First-principles data

With HSE06 on r2SCAN geometries, we obtain for interstitial Ir in amorphous Si$_4$O$_5$N$_2$ (mean of per-cell minimum-energy sites) (remark: not checked against measurements; a learned potential made the glass) a charge-state transition level (+/2+) referenced to the VBM of 0.69 eV, a charge-state transition level (0/+) referenced to the VBM of 1.75 eV and an acceptor ionization energy (-/0) of 3.38 eV. With r²SCAN, we obtain for the metal atom (of those within 4 Å) whose 1s level changes most at interstitial H (charge +1) in amorphous Ga-Zn-O with Ga:Zn = 1:5 (remark: such values missed their lab check; a learned potential made the glass; some sites include a lasting rearrangement of the glass) a mean abs(C_Q) of ⁶⁷Zn for 22 sites with Zn as that atom of 24.9 MHz, a smallest absolute ⁶⁷Zn quadrupole coupling constant C_Q among 22 sites occupied by Zn of 12.4 MHz, a ⁶⁷Zn NMR quadrupolar coupling magnitude abs(C_Q), highest of 22 Zn sites of 49.7 MHz, a 1σ width of the distribution of zinc-67 quadrupolar coupling (C_Q) magnitudes over 22 Zn sites of 9.0 MHz, a mean absolute ⁷¹Ga quadrupolar coupling constant C_Q over 6 sites where that atom is Ga of 17.9 MHz and a minimum magnitude of C_Q(⁷¹Ga) over 6 such Ga sites of 14.0 MHz. Calculations on the etch step (*O)2SiF2 + Cl2(g) → (*O)SiClF2 + *OCl (Cl2 breaking the Si-O back bond; once the site has reacted with 1 HF) on amorphous SiO$_2$ terminated with free OH groups at 1.4 per nm² (at the Si atom initially bonded to two F (1.58, 1.58 Å) and two O (1.59, 1.61 Å), 1.61 Å bond cleaved, 1.45 nm² surface cell) with RPBE//r2SCAN+rVV10 (remark: r2SCAN+rVV10 missed its lab check on barriers; a lower path may exist; one patch of a glass that a learned potential made; one site of one small amorphous model; other bonds change too; the surface is metastable, as it has a lower form) yield a reaction barrier measured from the adsorbed initial state of 2.72 eV, a ΔE‡ measured from the separated reactants of 2.92 eV, an activation energy of the reverse reaction of 1.92 eV and an overall energy barrier (largest rise from any state to a later one) of 2.92 eV. With rev-vdW-DF2, we obtain for the band of the Hf-O stretch of OH bonded to Hf (mixed with the symmetric Al-O stretch of OH bonded to two Al and Hf; one mode per cell) at the reacting site after the step O-HfCl3* + H2O → O-HfCl2(OH)* + HCl (earlier: HfCl4 binds at O-H and loses Cl as HCl) on hydroxylated α-Al$_2$O$_3$(0001) surface with 15.3 bridging OH groups per nm² (in-plane cell area of 1.4 nm²) (remark: the product may have lower forms) a bond length averaged over the stretching bonds of 1.984 Å. Calculations on HfO$_2$:Tb (18.8 cat%) in the monoclinic P21/c phase with compensating V_O on 4.69% of sites (no applied stress, one SQS realization with cell contents Hf$_{26}$Tb$_6$O$_{61}$) with r2SCAN+rVV10 yield a Tb effective coordination number of 6.6, a mean Tb bond length of 2.297 Å, a Hf effective coordination number of 6.4, a mean Hf bond length of 2.117 Å, an O effective coordination number of 3.3 and a mean O bond length of 2.139 Å. With r2SCAN+rVV10//rev-vdW-DF2, we obtain for the reaction TiCpCl3(g) + 2 SiCl4(g) + 13 H2(g) → TiSi2(s) + 5 CH4(g) + 11 HCl(g) (remark: this method missed its lab check, putting depositions too far uphill) a ΔE$_{el}$ for the reaction of 3.04 eV, a reaction Gibbs energy at 200 °C with all gaseous species at partial pressures of 1 bar of 3.37 eV, a reaction Gibbs energy at 300 °C with all gaseous species at partial pressures of 1 bar of 3.20 eV and a reaction Gibbs energy at 400 °C with all gaseous species at partial pressures of 1 bar of 3.06 eV. With HSE06 on r2SCAN geometries, we obtain for an In atom (bonded to 6 O; 2.61 Å from the defect) at interstitial H (charge +1; as a hydroxyl; nearest metals Ga at 2.4 Å, Ga at 2.5 Å, In at 2.6 Å, In at 2.6 Å and In at 2.7 Å) in amorphous In-Ga oxide (In:Ga = 1:1) (remark: such values missed their lab check, which had only other elements; a learned potential made the glass; the sign means little, as η is near 1) a nuclear quadrupole interaction constant C_Q(¹¹⁵In) of -267 MHz. Calculations on a N dopant on an O site in A-type La$_2$O$_3$ (spin magnetic moments of 0 and 1 μB in charge states +7 and +6, respectively, metastable in charge state +6) with DD-r2SCAN (remark: it has rearranged away from the named sites; one charge is never the lowest (negative U); an unsure charge correction; such values missed their lab check) yield a vertical emission energy for radiative electron capture at charge state +7 of 0.72 eV and a vertical defect-to-conduction-band transition energy, initial charge +6 of 3.13 eV. Calculations on an In atom (bonded to 5 O; 3.88 Å from the defect) at an O vacancy (charge +2; the missing O was bonded to 1 In, 1 Ga and 1 Zn; nearest metals In at 2.1 Å, Ga at 2.1 Å, Zn at 2.4 Å, In at 3.2 Å and Ga at 3.3 Å) in amorphous indium gallium zinc oxide with an atomic ratio of In:Ga:Zn = 3:1:1 with r²SCAN (remark: not checked against measurements; a learned potential made the glass; without the cell's charged background, about 0.2 eV higher per unit of positive charge; with the core hole its sign may differ) yield an initial-state ΔBE(In 1s) vs. the In mean in the defect-free film of 0.30 eV and an initial-state ΔBE(In 1s) vs. the same atom without the defect of 0.05 eV. With r²SCAN, we obtain for HfO$_2$ in the tetragonal P42/nmc phase with 3.12% silicon and 3.12% cerium substitution on the cation sublattice (no applied stress, one SQS realization with cell contents Hf$_{30}$SiCeO$_{64}$) (remark: the same calculation in r2SCAN+rVV10 missed its lab check; the tetragonal cell is distorted, and is tetragonal only on average) a ⟨ε^S⟩, static relative permittivity of 28.3, a lowest principal clamped static permittivity ε^S of 18.9, an ε$_2$^S (static, ε$_1$^S ≤ ε$_2$^S ≤ ε$_3$^S, principal values) of 30.0 and a largest eigenvalue of the static dielectric tensor at fixed strain of 35.9. With GGA-PBEsol, we obtain for the band of the O-H stretch of OH bonded to two Zn (one mode per cell) at the reacting site before the step O-H* + SiH3(NiPr2) → O-SiH3* + HNiPr2 on amorphous InGaZnO4 with 6.9 OH per nm² (1.2 nm² cell) (remark: one small patch, and a learned potential made the glass) a bond length averaged over the stretching bonds of 0.976 Å. With r2SCAN+rVV10, we obtain for Si,Sn-codoped polar orthorhombic HfO$_2$ (Pca2₁) with 3.12% Si and 3.12% Sn on the cation sites (σ = 0, Hf$_{30}$SiSnO$_{64}$ SQS (one configuration), lowest path found for P reversal of 32 f.u., no constraint on the path) an average volume per cation in the transition-state structure of 33.19 Å³ and a theoretical band gap E$_g$ (at the transition state) of 4.55 eV. With TASK, we obtain for the V_GaH_2 complex near the Al$_2$O$_3$/GaN(0001) interface (0.8 Å inside GaN from interface 1, Al$_2$O$_3$/GaN on the (0001) Ga face) (remark: one site in one model; a metastable level in HSE06; the same calculation in HSE06 missed its lab check) a Fermi level position above the GaN VBM where the stable charge state changes between 0 and -1 of 0.47 eV. Calculations on a Bi dopant on an Al site in Al$_7$BN$_8$ (Cm, No. 8) (at the 4b lattice site of an ordered alloy, with 4 nitrogen neighbours averaging 1.88 Å from the site, atoms exchanged with the pure elemental phases) with rev-vdW-DF2 with HSE06 band edges (remark: not checked against measurements) yield a defect formation energy E^f for a mid-gap Fermi level of 7.01 eV and a stable charge state q at midgap E$_F$ of 0.00 e. With ωB97M-V//ωB97X-D3(BJ), we obtain for the gas-phase reaction of CoCl$_2$ with H$_2$O giving the oxidative-addition product CoH(OH)Cl$_2$ a Eckart tunneling factor at the highest transition state (100 °C, doublet path) of 1.6, a Eckart tunneling factor at the highest transition state (200 °C, doublet path) of 1.3, a Eckart tunneling factor at the highest transition state (300 °C, doublet path) of 1.2 and a Eckart tunneling factor at the highest transition state (400 °C, doublet path) of 1.2. With r2SCAN+rVV10, we obtain for ZrO$_2$ in the tetragonal P42/nmc phase with 3.12% barium and 3.12% molybdenum substitution on the cation sublattice (no applied stress, one SQS realization with cell contents Zr$_{30}$BaMoO$_{64}$) a Ba effective coordination number of 7.9, a mean Ba bond length of 2.527 Å, a Zr effective coordination number of 6.5, a mean Zr bond length of 2.149 Å, a Mo effective coordination number of 4.0 and a mean Mo bond length of 1.795 Å. Calculations on GaSb (F-43m) with Se on 6.25% of the Sb sites (1.1×10²¹ cm⁻³) (periodic array of neutral dopants, at the undoped r2SCAN+rVV10 lattice, no spin-orbit coupling) with TASK on r2SCAN geometries (remark: not checked against measurements; the band is ill-defined at some k-points) yield a spectral weight of the band crossing E$_F$ after unfolding of 60 %, a Se-derived fraction of the band at the Fermi level E$_F$ of 6.5 % and a percentage contribution of the replaced atom to the undoped band at the Fermi level of 3.2 %. With r²SCAN, we obtain for a Li dopant on a Zn site in inverse spinel Zn$_2$SnO$_4$ (P4$_1$22, No. 91) (site 4a, first coordination shell 6 × O, average site–O distance 2.12 Å) a closest lithium–oxygen distance, charge state 0 of 2.03 Å and a Δr(Li) from the lattice site, q = 0 of 0.02 Å. Calculations on a surface Ti atom (bonded to 5 O, and to As of the adsorbate; 0.8 Å below the adsorbate-free surface's top heavy atom) beside intact adsorbed AsH3 on clean anatase-TiO$_2$(101) slab (adsorbed at a surface density of 0.86 × 10¹⁴ per cm²) with r2SCAN on r2SCAN+rVV10 geometries yield a Ti Bader charge (ground state) of 2.26 e and a Bader charge of Ti with the core hole (hole charge included) of 2.04 e. Calculations on La on Hf's site next to Sc on Hf's site in monoclinic HfO2 (P21/c) (charge -1, spin 1/2, about C1 symmetry, nucleus: O with 1 O at 2.11 Å, 3 Hf at 2.16 to 2.18 Å and 1 Sc at 2.63 Å, 2.11 Å from the atom with the most spin) with HSE (remark: this charge is never the stable one) yield a local p-channel spin population (PAW-sphere projection) of 0.394 electrons. Calculations on an O atom (bonded to 4 In; 3.77 Å from the defect) at interstitial H (charge +1; as a hydroxyl; nearest metals In at 2.4 Å, In at 2.6 Å, In at 2.7 Å, In at 2.9 Å and In at 3.0 Å) in amorphous In$_2$O$_3$ (a-In$_2$O$_3$) with HSE06 on r2SCAN geometries (remark: such values missed their lab check; a learned potential made the glass) yield a C_Q(¹⁷O) of 1.80 MHz. With rev-vdW-DF2, we obtain for AlCpCl adsorbed on Al/Ru-terminated RuAl(110) (remark: an adsorbate's ring lies on the surface, and has nearly left its metal; some starts fell apart, so it may be short-lived) a closest Al(ads)–Ru(surf) contact of 2.51 Å, a shortest adsorbate-surface Al-Al bond length of 2.61 Å, a closest C(ads)–Ru(surf) contact of 2.23 Å, a closest C(ads)–Al(surf) contact of 2.37 Å, a maximum C–C bond distance in the adsorbate of 1.52 Å and an aluminum–carbon bond length in the adsorbate of 2.16 Å. Calculations on vacancy-mediated migration of Pt in NiSi (Pnma, No. 62) (initial Pt substitution on the Si sublattice with an Si vacancy, most stable pair places Pt on a Ni site, setting b < a < c) with RPBE on r2SCAN geometries (remark: not checked against measurements; may not be converged with the cell's size; the host rearranges differently round the pair and the lone vacancy) yield a vacancy–solute binding energy, positive for attraction of 0.29 eV. Calculations on the initially clean (100) surface of VN after 6.0 N per nm² have each been replaced by 3 Cl (surface area of 0.67 nm² per cell) with r2SCAN+rVV10 (remark: a rebuilt layer, which a real surface needn't reach; its electronic state is in doubt) yield a mean net Bader charge on added Cl coordinated to 3 V and lying more than 0.6 Å below at least one of them of -0.64 e and a mean length of the bonds from added Cl to its V neighbours (3 bonded, one or more over 0.6 Å higher than the Cl) of 2.442 Å.